| formula | space group | system | functional | result |
|---|---|---|---|---|
| Fe₅Ni₂PdPt₂ | P4/mmm | +2.4% biaxial strain parallel to (100), zero out-of-plane strain | PBEsol | nearest-neighbor distance averaged over all atoms 2.568 Å; min. Fe–1NN distance 2.527 Å; first-shell Fe bond distance (max.) 2.697 Å |
| C₆H₂₈N₆S₆Ge₂ | P1̄ | constrained to the C₆H₂₈N₆S₆Sn₂ lattice | PBEsol | nearest-neighbor distance averaged over all atoms 1.266 Å; average of the 4 shortest interatomic distances from the Ge site 2.240 Å |
| CaMgMo₂N₆ | P1 | +2% biaxial strain parallel to (010), zero out-of-plane strain | r2SCAN | nearest-neighbor distance averaged over all atoms 1.830 Å; min. Ca–1NN distance 2.415 Å; first-shell Ca bond distance (max.) 2.629 Å |
| LiLuSn₂ | P4/nmm | constrained to the LuZnSn₂ lattice | r2SCAN | nearest-neighbor distance averaged over all atoms 2.914 Å; average of the 12 shortest interatomic distances from the Li site 3.010 Å |
| FeGaO₄ | I4₁md | +1.6% biaxial strain parallel to (001), zero out-of-plane strain | r2SCAN | nearest-neighbor distance averaged over all atoms 1.842 Å; min. Ga–1NN distance 1.960 Å; first-shell Ga bond distance (max.) 1.966 Å |
| GeNb₂Se₂ | R3̄m | uniaxial [11̄00] strain of -3.6%, laterally clamped | r2SCAN+D3(BJ) | nearest-neighbor distance averaged over all atoms 2.561 Å; min. Se–1NN distance 2.615 Å; first-shell Se bond distance (max.) 2.625 Å |
| In5N2As2Sb | R3m | +2% uniaxial strain along [0001], other dimensions held | r2SCAN | nearest-neighbor distance averaged over all atoms 2.394 Å; min. Sb–1NN distance 2.773 Å; first-shell Sb bond distance (max.) 2.887 Å |
| Ir₁₀TaTi | Pmmm | +2% biaxial strain parallel to (001), zero out-of-plane strain | r2SCAN | nearest-neighbor distance averaged over all atoms 2.736 Å; min. Ti–1NN distance 2.719 Å; first-shell Ti bond distance (max.) 2.793 Å |
| Ba₂GeZn₇ | P4̄m2 | constrained to the Ba₂Zn₇Cd lattice | r2SCAN | nearest-neighbor distance averaged over all atoms 2.807 Å; average of the 4 shortest interatomic distances from the Ge site 2.654 Å |
| Br₆SbSnTl | P312 | constrained to the TlGeSbBr₆ lattice | HSE06 | nearest-neighbor distance averaged over all atoms 2.870 Å; average of the 6 shortest interatomic distances from the Sn site 2.958 Å |
| Ti4Co3IrP4 | P-43m | on the lattice of Ti4Co3IrAs4 | HSE06 | nearest-neighbor distance averaged over all atoms 2.416 Å; average of the 10 shortest interatomic distances from the P site 2.661 Å |
| MoO₄Zn₂ | C2/c | uniaxial [010] strain of +2.4%, laterally clamped | r2SCAN | nearest-neighbor distance averaged over all atoms 1.867 Å; min. Mo–1NN distance 1.774 Å; first-shell Mo bond distance (max.) 1.883 Å |
| CdMgSeTe | R3m | +2% biaxial strain parallel to (101̄0), zero out-of-plane strain | HSE06 | nearest-neighbor distance averaged over all atoms 2.714 Å; min. Cd–1NN distance 2.701 Å; first-shell Cd bond distance (max.) 2.819 Å |
| Pt₅Yb | P6/mmm | uniaxial [0001] strain of +2.4%, laterally clamped | r2SCAN | nearest-neighbor distance averaged over all atoms 2.749 Å; min. Pt–1NN distance 2.659 Å; first-shell Pt bond distance (max.) 2.722 Å |
| Ni₁₂Si₇V₂ | P3̄ | constrained to the Hf₂Ni₁₂Si₇ lattice | r2SCAN | nearest-neighbor distance averaged over all atoms 2.305 Å; average of the 20 shortest interatomic distances from the V site 3.013 Å |
| Ge₃Si₅Ti₄ | Cm | constrained to the Zr₄Si₅Ge₃ lattice | r2SCAN | nearest-neighbor distance averaged over all atoms 2.630 Å; average of the 10 shortest interatomic distances from the Ti site 2.848 Å |
| Co₂GePt₂Si₃ | Pm | shear strain of +3.6% between the [001] and [010] directions | r2SCAN | nearest-neighbor distance averaged over all atoms 2.315 Å; min. Si–1NN distance 2.255 Å; first-shell Si bond distance (max.) 2.816 Å |
| BFe₂Ni | Pnma | shear strain of +3% between the [001] and [100] directions | PBEsol | nearest-neighbor distance averaged over all atoms 2.031 Å; min. B–1NN distance 1.991 Å; first-shell B bond distance (max.) 2.227 Å |
| La₂MgO₄ | Cmce | constrained to the MgIn₂O₄ lattice | HSE06 | nearest-neighbor distance averaged over all atoms 2.030 Å; average of the 4 shortest interatomic distances from the La site 2.372 Å |
| NiTa₃W₂ | Cm | constrained to the W₂Mo₃Ni lattice | r2SCAN | nearest-neighbor distance averaged over all atoms 2.615 Å; average of the 12 shortest interatomic distances from the Ta site 2.825 Å |
| Al₆CuNi₃ | P3m1 | shear strain of +1.5% between the [11̄00] and [0001] directions | r2SCAN | nearest-neighbor distance averaged over all atoms 2.408 Å; min. Cu–1NN distance 2.478 Å; first-shell Cu bond distance (max.) 2.735 Å |
| C₁₂Hf | Fm3̄m | constrained to the HfB₁₂ lattice | r2SCAN | nearest-neighbor distance averaged over all atoms 1.550 Å; average of the 5 shortest interatomic distances from the C site 1.793 Å |
| O₂Se | P2₁2₁2₁ | shear strain of +3.6% between the [100] and [001] directions | HSE06+D3 | nearest-neighbor distance averaged over all atoms 1.670 Å; min. O–1NN distance 1.613 Å; first-shell O bond distance (max.) 1.841 Å |
| HfNbSe₂Te₂ | C2/m | +1% biaxial strain parallel to (100), zero out-of-plane strain | r2SCAN+rVV10 | nearest-neighbor distance averaged over all atoms 2.702 Å; min. Nb–1NN distance 2.638 Å; first-shell Nb bond distance (max.) 2.817 Å |